Calculations on hexagonal diamond Sn ((0001)-plane biaxial strain: -0.5%) with MACE-MPA-0 (machine-learned potential) yield an energy relative to the unstrained cell of 0.400 meV/atom and a mean in-plane stress, positive in tension of -0.362 GPa.

Calculations on α-Ti (uniaxially strained by -1.6% along [1-100]) with MACE-MPA-0 (machine-learned potential) yield an energy relative to the unstrained cell of 0.972 meV/atom and a uniaxial stress, positive in tension of -1.120 GPa.

Calculations on InVO4-V (under biaxial strain of +3% in the (001) plane, other dimensions fixed) with PBEsol yield an energy relative to the unstrained cell of 21.35 meV/atom and a mean in-plane stress, positive in tension of 9.462 GPa.

Calculations on Si6CSn2Ge3 [C2] ((001)-plane biaxial strain: +0.8%) with SevenNet-0 (machine-learned potential) yield an energy relative to the unstrained cell of 0.869 meV/atom and a mean in-plane stress, positive in tension of 0.853 GPa.

Calculations on indium oxide (In2O3) [R-3] ([11-20]–[1-100] shear strain: +0.75%) with MACE-MPA-0+D3(BJ) (machine-learned potential) yield an energy relative to the unstrained cell of 0.173 meV/atom and a shear stress of 0.539 GPa.

Calculations on Mo3S3Se2Te [Cm] ((001)-plane biaxial strain: -0.75%) with r2SCAN+D3(BJ) yield an energy relative to the unstrained cell of 1.645 meV/atom and a mean in-plane stress, positive in tension of -1.776 GPa.

With MACE-MPA-0+D3(BJ) (machine-learned potential), we obtain for InSiTe3 [P-31m] (under biaxial strain of +2.4% in the (0001) plane, other dimensions fixed) an energy relative to the unstrained cell of 11.08 meV/atom and a mean in-plane stress, positive in tension of 2.303 GPa.

With r2SCAN+D3(BJ), we obtain for Sn3GeS2Se6 [P3m1] ((0001)-plane biaxial strain: +1.6%) an energy relative to the unstrained cell of 5.385 meV/atom and a mean in-plane stress, positive in tension of 2.135 GPa.

With LDA, we obtain for Pb2SeTe [Pmm2] (+2.4% uniaxial strain along [010], other dimensions held) an energy relative to the unstrained cell of 6.632 meV/atom and a uniaxial stress, positive in tension of 2.824 GPa.

With PBEsol, we obtain for PtCoO2 delafossite ((10-10)-plane biaxial strain: -1.5%) an energy relative to the unstrained cell of 8.119 meV/atom and a mean in-plane stress, positive in tension of -8.905 GPa.

With BEEF-vdW, we obtain for BaScGeF [P4/nmm] (under biaxial strain of +2% in the (110) plane, other dimensions fixed) an energy relative to the unstrained cell of 4.953 meV/atom and a mean in-plane stress, positive in tension of 1.616 GPa.

With PBEsol, we obtain for R-Nb2O5 (uniaxially strained by +2% along [010]) an energy relative to the unstrained cell of 3.686 meV/atom and a uniaxial stress, positive in tension of 4.318 GPa.